Crystal; Space group; Method; Valence-band spin splitting Δv [meV]; Valence-band spin-splitting constant [eV Å]; SOC-induced conduction-band spin splitting [meV]; SOC-induced spin-splitting parameter α (conduction band) [eV Å]
YAgSn2S4; P2/m; r²SCAN with spin–orbit coupling; 0.00; 0.00; 0.00; 0.00